crystal & system & theory & remark & result \\
\hline
bare Co(0001) & reaction Ti(NMe2)4 → C8H23N4Ti* + H* (by C-H scission; Ti(NMe2)4 = tetrakis(dimethylamido)titanium), 0.84 nm² cell, gas at 10 Pa & transition-state theory on r2SCAN+rVV10 & this method missed its lab check on sticking probabilities; crowded by its periodic images; with estimated vibrations & Arrhenius activation energy for reaction from the adsorbed state (250 °C) 0.46 eV; log10 of the first-order pre-exponential factor for reaction of the adsorbed species in s⁻¹ at 250 °C 12.7; log10 of the surface reaction rate constant relative to the adsorbed state, k in s⁻¹, T = 250 °C 8.2; log k_b (base 10, backward reaction, s⁻¹) at 250 °C 4.6; lg of the reactive collision probability at the surface at 250 °C 0.0 \\
amorphous SiO2 with 4.1 OH per nm² & reaction Ru(chd)(CO)3 → Ru(chd)(CO)2* + CO (Ru(chd)(CO)3 = tricarbonyl(1,3-cyclohexadiene)ruthenium) at a full inhibitor layer of (dimethylamino)trimethylsilane (bound by SiMe3(NMe2) + H* → SiC3H9* + C2H7N; 2.8 per nm²), less one molecule per cell,, 1.45 nm² cell, gas at 10 Pa & transition-state theory on rev-vdW-DF2//r2SCAN+rVV10 & not checked against measurements; one patch of a glass that a learned potential made; the slab has a lower form; with estimated vibrations & Arrhenius activation energy for reaction from the adsorbed state (250 °C) 1.69 eV; log10 of the surface reaction rate constant relative to the adsorbed state, k in s⁻¹, T = 250 °C -2.4; lg of the reactive collision probability at the surface at 250 °C -16.1 \\
pristine TiN(100) & reaction [C5H7O2]* + TiCl4 → Cl* + [C5H7O2]TiCl3* at a full inhibitor layer of acetylacetone (enol) (bound by Hacac → C5H7O2* + ½ H2; 3.4 per nm²), 1.78 nm² supercell, gas pressure 10 Pa & transition-state theory on r2SCAN+rVV10 & not checked against measurements; from a constrained structure, not a true saddle; the adsorbed precursor is ionized, so this holds only at about one per cell; the top may be a constrained point on the way into the layer; with estimated vibrations & Arrhenius activation energy for reaction from the adsorbed state (250 °C) 1.61 eV; log10 of the first-order pre-exponential factor for reaction of the adsorbed species in s⁻¹ at 250 °C 11.5; log10 of the surface reaction rate constant relative to the adsorbed state, k in s⁻¹, T = 250 °C -4.0; log10(forward TOF / s⁻¹) at 250 °C, without the back reaction -7.3 \\
bare Ru(0001) surface & reaction Ru(cymene)(chd) → C16H21Ru* + H* (by C-H scission; Ru(cymene)(chd) = (1,3-cyclohexadiene)(p-cymene)ruthenium), 1.01 nm² supercell, gas pressure 10 Pa & transition-state theory on optB88-vdW//r2SCAN+rVV10 & r2SCAN+rVV10 missed its lab check on sticking probabilities; a higher saddle may lie on the way; crowded by its periodic images; the adsorbed molecule has a nearly broken bond; with estimated vibrations & Arrhenius activation energy for reaction from the adsorbed state (250 °C) 0.86 eV; log10 of the surface reaction rate constant relative to the adsorbed state, k in s⁻¹, T = 250 °C 4.4 \\
amorphous Al₂O₃ film surface with an areal OH density of 7.2/nm² & reaction O-H* + APTES → O-Si(OEt)2(C3H8N)* + EtOH (APTES = (3-aminopropyl)triethoxysilane), 1.11 nm² supercell, gas pressure 10 Pa & transition-state theory on rev-vdW-DF2//r2SCAN+rVV10 & this method missed its lab check on sticking probabilities; crowded by its periodic images; one patch of a glass that a learned potential made; the slab has a lower form & Arrhenius activation energy for reaction from the adsorbed state (250 °C) 1.11 eV; log10 of the surface reaction rate constant relative to the adsorbed state, k in s⁻¹, T = 250 °C 1.2; log k_b (base 10, backward reaction, s⁻¹) at 250 °C -3.0; lg of the reactive collision probability at the surface at 250 °C -1.4 \\
amorphous Si₃N₄ at coverages of 4.3 NH₂/nm² and 4.3 NH/nm² after conversion of one N-H* site to N-MoCl₄* by MoCl₅ with release of HCl & reaction MoCl4* + H2 → MoHCl3* + HCl, 1.16 nm² supercell, gas pressure 10 Pa & transition-state theory on rev-vdW-DF2//r2SCAN+rVV10 & not checked against measurements; its edge-sharing tetrahedra may be unusually reactive; one patch of a glass that a learned potential made; the precursor's own reaction is doubtful; the slab has a lower form & Arrhenius activation energy for reaction from the adsorbed state (250 °C) 0.99 eV; log10 of the surface reaction rate constant relative to the adsorbed state, k in s⁻¹, T = 250 °C 0.1; lg of the reactive collision probability at the surface at 250 °C -12.6 \\
bare Cu(111) surface & reaction CoCp2 → C10H9Co* + H* (by C-H scission; CoCp2 = bis(cyclopentadienyl)cobalt) at a full inhibitor layer of acetic acid (bound by AcOH → C2H3O2* + ½ H2; 6.7 per nm²), less one molecule per cell,, 1.48 nm² supercell, gas pressure 10 Pa & transition-state theory on r2SCAN+rVV10 & not checked against measurements; the inhibitors move aside, over an unknown barrier; with estimated vibrations & Arrhenius activation energy for reaction from the adsorbed state (250 °C) 1.78 eV; log10 of the first-order pre-exponential factor for reaction of the adsorbed species in s⁻¹ at 250 °C 11.2; log10 of the surface reaction rate constant relative to the adsorbed state, k in s⁻¹, T = 250 °C -5.9; log k_b (base 10, backward reaction, s⁻¹) at 250 °C 7.8; lg of the reactive collision probability at the surface at 250 °C -15.7 \\
bare W(110) surface & reaction Hf(OtBu)4 → C16H35HfO4* + H* (by C-H scission; Hf(OtBu)4 = tetrakis(tert-butoxo)hafnium) at a full inhibitor layer of bis(dimethylamino)dimethylsilane (bound by SiMe2(NMe2)2 → SiC4H12N* + C2H6N*; 1.3 per nm²), less one molecule per cell,, 1.48 nm² supercell, gas pressure 10 Pa & transition-state theory on r2SCAN+rVV10 & not checked against measurements; crowded by its periodic images; with estimated vibrations & Arrhenius activation energy for reaction from the adsorbed state (250 °C) 0.58 eV; log10 of the first-order pre-exponential factor for reaction of the adsorbed species in s⁻¹ at 250 °C 13.1; log10 of the surface reaction rate constant relative to the adsorbed state, k in s⁻¹, T = 250 °C 7.5 \\
bare Mo(110) surface & reaction MoO2Cl2 → MoO2Cl2* (between the inhibitors) at a full inhibitor layer of trimethoxy(propyl)silane (bound by Si(nPr)(OMe)3 → SiC5H13O2* + CH2O* + ½ H2; 2.0 per nm²), 1.54 nm² supercell, gas pressure 10 Pa & transition-state theory on rev-vdW-DF2//r2SCAN+rVV10 & not checked against measurements; from a constrained structure, not a true saddle; the adsorbed precursor is ionized, so this holds only at about one per cell; the top may be a constrained point on the way into the layer; with estimated vibrations & Arrhenius activation energy for reaction from the adsorbed state (400 °C) 0.22 eV; log10 of the surface reaction rate constant relative to the adsorbed state, k in s⁻¹, T = 400 °C 10.2 \\
amorphous HfO2 with 6.7 OH per nm² & reaction O-H* + HfCl4 → O-HfCl3* + HCl at a full inhibitor layer of trimethoxy(phenyl)silane (bound by SiPh(OMe)3 + H* → SiC8H11O2* + CH4O; 2.5 per nm²), less one molecule per cell,, 1.19 nm² cell, gas at 10 Pa & transition-state theory on HSE06-D3(BJ)//r2SCAN+rVV10 & not checked against measurements; one patch of a glass that a learned potential made; the reference layer relaxed to a lower form; with estimated vibrations & Arrhenius activation energy for reaction from the adsorbed state (250 °C) 1.76 eV; log10 of the surface reaction rate constant relative to the adsorbed state, k in s⁻¹, T = 250 °C -3.8; log k_b (base 10, backward reaction, s⁻¹) at 250 °C 1.1; Arrhenius activation energy for product desorption into the gas phase at 250 °C 0.35 eV; log10 k in s⁻¹ for the product desorption step at 250 °C 10.9; lg of the reactive collision probability at the surface at 250 °C 0.0 \\